1. NbPt3 (P63/mmc): rSCAN (remark: doubtful: it includes the strain energy of another functional's geometry) ΔH<sub>f</sub> -0.67 eV/atom
2. ordered Cd<sub>0.25</sub>Mg<sub>0.75</sub>Se<sub>0.25</sub>Te<sub>0.75</sub> (P3m1): DFT (LDA) (remark: doubtful: it includes the strain energy of another functional's geometry) ΔH<sub>f</sub> -0.79 eV/atom
3. Zr<sub>2</sub>PbGeS<sub>6</sub>Se<sub>2</sub> (Cm): vdW-DF3-opt1 ΔH<sub>f</sub> -0.96 eV/atom
4. NiPTe (P3m1): RPA@r2SCAN ΔH<sub>f</sub> -0.06 eV/atom
5. strontium copper fluoride SrCu<sub>2</sub>F<sub>6</sub> (P-31m): DFT (LDA) (remark: doubtful: it includes the strain energy of another functional's geometry) ΔH<sub>f</sub> -2.44 eV/atom
6. Sc3CoAl3Ge2 (P-62m): optB88-vdW ΔH<sub>f</sub> -0.77 eV/atom
7. RbVTe3 (C2221): DFT-r2SCAN ΔH<sub>f</sub> -0.65 eV/atom
8. CaB<sub>2</sub>TiO<sub>6</sub> (R-3c): DFT-r2SCAN ΔH<sub>f</sub> -3.04 eV/atom
9. strontium nickel copper arsenide Sr<sub>2</sub>NiCuAs<sub>2</sub> (P-6m2): DFT-PBEsol ΔH<sub>f</sub> -0.80 eV/atom
10. La<sub>2</sub>Pd<sub>2</sub>GeAs (P-6m2): DFT-HSE06 ΔH<sub>f</sub> -1.30 eV/atom
11. Ca<sub>6</sub>Pd<sub>2</sub>SbAu<sub>3</sub> (Immm): DFT-HSE06 ΔH<sub>f</sub> -0.79 eV/atom
12. In<sub>4</sub>AlPBi<sub>4</sub> (I-4m2): DFT-PBEsol ΔH<sub>f</sub> 0.06 eV/atom